{"formula": "YPt3B", "sg": "P4mm", "xc": "r2SCAN meta-GGA", "computed bandgap [eV]": 0.0}
{"formula": "Co3NbV2", "sg": "R3m, #160", "xc": "DFT-LDA", "computed bandgap [eV]": 0.0}
{"formula": "AgCrCsTe2", "sg": "Cccm, #66", "xc": "r2SCAN meta-GGA", "computed bandgap [eV]": 0.3}
{"formula": "BaMgSi", "sg": "P213", "xc": "HSE06 hybrid DFT", "computed bandgap [eV]": 1.0}
{"formula": "CaF6Fe", "sg": "P21/c, #14", "xc": "r2SCAN+U", "computed bandgap [eV]": 0.7}
{"formula": "CsO4TlW", "sg": "Cm, #8", "xc": "HSEsol", "computed bandgap [eV]": 4.7}
{"formula": "LiBH4", "sg": "P63mc", "xc": "HSE06 hybrid DFT", "computed bandgap [eV]": 7.4}
{"formula": "CoF2Na5O4", "sg": "C2/c, #15", "xc": "r2SCAN meta-GGA", "computed bandgap [eV]": 1.2}
{"formula": "Ba2NbO6Pm", "sg": "I4/m, #87", "xc": "HSE06 hybrid DFT", "remark": "4f levels left out", "computed bandgap [eV]": 4.7}
{"formula": "BaLaLiO6W", "sg": "P1, #1", "xc": "HSE06 hybrid DFT", "computed bandgap [eV]": 4.7}
{"formula": "FeGe2O6Zn", "sg": "C2/c, #15", "xc": "r2SCAN+U", "computed bandgap [eV]": 0.9}
{"formula": "rubidium hexafluorobismuthate (RbBiF6)", "sg": "Fm-3m, #225", "xc": "HSE06 hybrid DFT", "computed bandgap [eV]": 5.7}